Simulation summary

r2SCAN meta-GGA predicts that CdMoN₂ in P6₃/mmc has a crystallographic density Dx of 8.72 g/cm^3, a ΔE vs. competing phases of 155 meV atom⁻¹, an atomisation energy per atom of 4.24 eV atom⁻¹ and a DOS at the Fermi level of 0.09 per eV per atom. r2SCAN meta-GGA predicts that Sr5Nb5O17 in Pnnm has a crystallographic density Dx of 5.26 g/cm^3, a ΔE vs. competing phases of -2 meV atom⁻¹, an atomisation energy per atom of 6.50 eV atom⁻¹ and a DOS at the Fermi level of 0.14 per eV per atom. r2SCAN+rVV10 gives Ba2Zn5Mn2As2Te4Se2 in P-4m2 a crystallographic density Dx of 5.69 g/cm^3, a ΔE vs. competing phases of 43 meV atom⁻¹ and an atomisation energy per atom of 3.32 eV atom⁻¹. r2SCAN+rVV10 predicts that In2AlAsP2 in Cmc21 has a crystallographic density Dx of 4.46 g/cm^3, a ΔE vs. competing phases of 32 meV atom⁻¹ and an atomisation energy per atom of 3.65 eV atom⁻¹. r2SCAN meta-GGA gives Ca8La4Ni3Ti6N18 in C2/m a crystallographic density Dx of 4.60 g/cm^3, a ΔE vs. competing phases of 27 meV atom⁻¹ and an atomisation energy per atom of 5.54 eV atom⁻¹. r2SCAN meta-GGA gives In₃Ti₂N₅ in P3̄ a crystallographic density Dx of 6.41 g/cm^3, a ΔE vs. competing phases of 96 meV atom⁻¹, an atomisation energy per atom of 4.81 eV atom⁻¹ and a DOS at the Fermi level of 0.16 per eV per atom. r2SCAN meta-GGA predicts that Cs4(CN)Cl3 in Aem2 has a crystallographic density Dx of 3.79 g/cm^3, a ΔE vs. competing phases of 36 meV atom⁻¹ and an atomisation energy per atom of 3.73 eV atom⁻¹. r2SCAN+U gives RuV2O5 in P2/c a crystallographic density Dx of 5.64 g/cm^3 and a ΔE vs. competing phases of 57 meV atom⁻¹. r2SCAN meta-GGA predicts that Nb₃Al₂C in P4₁32 has a crystallographic density Dx of 6.41 g/cm^3, a ΔE vs. competing phases of -24 meV atom⁻¹, an atomisation energy per atom of 6.24 eV atom⁻¹ and a DOS at the Fermi level of 0.29 per eV per atom. r2SCAN meta-GGA predicts that Au3AlO4 in Cmmm has a crystallographic density Dx of 11.07 g/cm^3 and an atomisation energy per atom of 4.16 eV atom⁻¹. r2SCAN meta-GGA gives TiGe₂N₄ in R3̄m a crystallographic density Dx of 4.99 g/cm^3, a ΔE vs. competing phases of 58 meV atom⁻¹ and an atomisation energy per atom of 5.13 eV atom⁻¹. r2SCAN meta-GGA gives RaAg₂Au₄ in C2/m a crystallographic density Dx of 12.67 g/cm^3, a ΔE vs. competing phases of 23 meV atom⁻¹, an atomisation energy per atom of 3.33 eV atom⁻¹ and a DOS at the Fermi level of 0.24 per eV per atom.